First-principles data

Within WC, γ-silicon nitride (at 15 GPa) (remark: doubtful: it includes the strain energy of another functional's geometry) is found to have a ΔH relative to P63/m of -167.7 meV per atom.